First-principles data

Formula; Space group; Case; Method; Remark; Highest zone-center phonon frequency [cm⁻¹]
IrAgCu2; P4/mmm; at 5 GPa; PET-OMat-S (machine-learned potential); without LO-TO splitting; 232
AuCu; Pm-3m; -; r2SCAN; without LO-TO splitting; 177